{"compound": "K2RuO2", "space_group": "I4/mmm", "method": "HSE06+D3", "calculated direct gap Eg^dir [eV]": 0.75, "crystal density [g cm⁻³]": 3.37, "energy above the lowest-energy combination of other phases [meV per atom]": 266}
{"compound": "CuMg5O6", "space_group": "No. 123", "method": "r2SCAN+U", "rigidity modulus [GPa]": 114, "Young's modulus E [GPa]": 279}
{"compound": "KAgS", "space_group": "No. 62", "method": "r2SCAN+rVV10", "magnetic moment per atom [μB per atom]": 0.00}
{"compound": "CsRbHfWB2O9", "space_group": "No. 4", "system": "compare: mixture", "method": "PBEsol", "V0 (PBEsol) [Å3/atom]": 18.31, "PBEsol formation energy [eV atom⁻¹]": -2.566}